Simulation summary

Q: What does PET-MAD-S 1.6 (machine-learned potential) give for Cd incorporated on the Al sublattice (CdAl) in InAlSb₂ (space group R3m) (1 out of 7)?
A: The energy of substitution is 0.32 eV.

Task: estimate the r²SCAN result for Hf₆FeGe₂ (space group P31m).
Answer: N(E) within ~0.4 eV of E_F 0.921 states/eV per atom

Q: What does PBEsol give for the (110) surface of V9Mo (space group C2/m) (8.0 Å film)?
A: The N(E) within ~0.2 eV of E_F is 1.440 states/eV per atom.

Q: What does HSE12 give for a (110) film of YScAgCu (about 10 Å thick, with La for the outermost Y)?
A: The computed bandgap is 0.00 eV.

Q: What does PBEsol give for Hf₄C₃N (space group P4/mmm)?
A: The bulk modulus B is 258 GPa.

Task: estimate the BEEF-vdW result for Co incorporated on the Pt sublattice (CoPt) in cubic Laves phase PuPt₂ (1 out of 16) (remark: doubtful: it includes the strain energy of another functional's geometry).
Answer: energy of substitution 0.93 eV

Q: What does HSE06 give for a Be₂Zn₃SSe₄(010) slab (space group Cm) (slab thickness = 5.7 Å)?
A: The computed direct gap E_g,dir is 3.338 eV.

Q: What does r²SCAN give for SrAu₄Sb (space group F4̄3m)?
A: The N(E) within ~0.4 eV of E_F is 0.334 states/eV per atom.

Q: What does PET-OMat-S (machine-learned potential) give for ZrTi₂In₅ (space group I4/mmm)?
A: The elastic stiffness c44 is 49.65 GPa, the ν_VRH is 0.274, the polycrystalline longitudinal elastic wave velocity v_l is 4.280 km s⁻¹, the polycrystalline shear wave velocity is 2.388 km s⁻¹ and the Debye characteristic temperature from elastic data is 286.7 K.

Q: What does SOGGA11 give for silica (space group I4₁/amd)?
A: The computed bandgap is 6.78 eV.
When SiO2 (phase not stated) is measured, the band gap is 9.0 eV (indirect).

Q: What does SOGGA give for a 2D slab of HMnCl₃ (space group P1̄) (number of layers: 2) (remark: not the ground state)?
A: The largest local spin magnetic moment μ_spin is 4.438 μ_B.

Q: What does TM give for a Hf₃Zr₂Mn(100) slab (space group Cmmm) (slab thickness = 7.3 Å) (remark: doubtful: it includes the strain energy of another functional's geometry)?
A: The E_surf is 2.10 J/m².

Task: estimate the r²SCAN result for Co incorporated on the Rh sublattice (CoRh) (5-fold site) in La₂Rh₃ZnSi₄ (space group P4̄m2) (1 out of 12).
Answer: N(E) within ~0.4 eV of E_F 0.577 states/eV per atom

Task: estimate the r2SCAN+rVV10 result for a neutral missing Fe atom (VFe) (site 1 of 3) in ScHf₂Fe₉ (space group R3̄m) (36-atom host supercell, chemical potentials taken from the elemental phases) (remark: doubtful: it includes the strain energy of another functional's geometry).
Answer: formation energy 2.96 eV

Task: estimate the r²SCAN result for LaCoIrGe₂ (space group I4̄m2).
Answer: N(E) within ~0.4 eV of E_F 0.543 states/eV per atom

Q: What does r2SCAN+SOC give for a barium magnesium fluoride(010) slab (space group Cmcm) (slab thickness = 14.4 Å)?
A: The ionization energy is 8.72 eV.

Task: estimate the PBEsol result for Si₆CGe₅ (space group C222).
Answer: a 5.334 Å, cell parameter along the b axis 15.93 Å and lattice constant c 5.343 Å

Task: estimate the rVV10 result for PdNiSb₄ (space group P2₁/c).
Answer: mean atomic volume 23.1 A^3/atom

Task: estimate the r²SCAN result for Ge incorporated on the P sublattice (GeP) (site 2 of 3) in Al₆AsP₅ (space group Cm) (1 out of 15).
Answer: energy of substitution 2.74 eV

Q: What does AM05 give for In₂CrAlO₆ (space group R3)?
A: The largest local spin magnetic moment μ_spin is 2.767 μ_B.

Task: estimate the PBEsol+D3 result for a MgCd₂S₂Se(100) slab (space group Imm2) (slab thickness = 10.4 Å).
Answer: CBM depth below vacuum 4.23 eV

Task: estimate the PBEsol result for Ag₆Cu₃AlIn₂ (space group C2/m).
Answer: bulk modulus B 117 GPa

Q: What does PBEsol give for S incorporated on the O sublattice (SO) (4-fold site) in La₂ScPdO₆ (space group C2/m) (1 out of 18)?
A: The energy of substitution is 2.69 eV.

Q: What does rVV10 give for Ti3MoGe8 (space group Pm) (remark: doubtful: it includes the strain energy of another functional's geometry)?
A: The enthalpy of mixing ΔH_mix from the Pnma end members TiGe₂ and MoGe₂ is 47.60 meV/atom.